Computed values

formula; space group; system; functional; remark; result
0.25 ML O(fcc)/Ir(111)-(2×2); -; "N atom (in C6H19N3Si; bonded to 2 C and Si) of reacted SiH(NMe2)3 (rearranged), surface coverage 0.98 nm⁻²"; PBEsol ΔSCF on r2SCAN+rVV10 geometries; "not checked against measurements; other products may be lower; the hole is probably overscreened in this small cell"; ΔBE(N 1s) vs. N bonded to 2 C and Si in SiH(NMe2)3(g) (adsorbate-free surface work function added) 1.36 eV
β-Si3N4; P63/m, #176; Au_i defect, charge +1, atom: N with 3 Si at 1.77 to 1.78 Å and 1 Au at 2.37 Å, 2.4 Å from the defect; HSE06 ΔSCF on r2SCAN geometries; such values missed their lab check; "N 1s binding energy shift with respect to the corresponding site in the pristine bulk 0.95 eV; N 1s core-level binding energy shift relative to the average over N sites in the perfect crystal 1.05 eV"